DFT results

amorphous ternary oxide containing gallium and zinc in a mole ratio of 5 to 1, Ga atom (bonded to 4 O at 1.86 to 1.91 Å), quenched structure 6, no defects by HSE06 on r2SCAN geometries (remark: such values missed their lab check; a learned potential made the glass; the sign means little, as η is near 1) => ⁷¹Ga NMR quadrupolar coupling parameter C_Q -18.2 MHz
amorphous ternary oxide containing indium and gallium in a mole ratio of 1 to 5, Ga atom (bonded to 5 O; 2.82 Å from the defect) at interstitial H (charge -1; as a hydroxyl; nearest metals Ga at 2.2 Å, In at 2.6 Å, Ga at 2.8 Å, Ga at 2.8 Å and Ga at 3.1 Å) by HSE06 on r2SCAN geometries (remark: such values missed their lab check; a learned potential made the glass; metals trap two of the electrons, and in HSE06 such forms are almost never as stable as charge +1; includes a lasting rearrangement of the glass) => ⁷¹Ga NMR quadrupolar coupling parameter C_Q 31.5 MHz